DFT results

Formula & System & Theory & Remark & Energy change on adsorption of the intact molecule (negative if bound) [eV] \\
\hline
pristine TiN(100) & bis(cyclopentadienyl)nickel adsorbed on a full inhibitor layer of aniline (bound by aniline → C6H6N* + ½ H2; 4.5 per nm²), 1.78 nm² of surface per supercell & optB88-vdW//r2SCAN+rVV10 & not checked against measurements; its electronic state is in doubt & -0.61 \\
Ru(0001), with a full layer of H in fcc hollows & tetrakis(ethylmethylamido)hafnium adsorbed, 1.01 nm² cell & rev-vdW-DF2//r2SCAN+rVV10 & not checked against measurements; crowded by its periodic images & -1.06 \\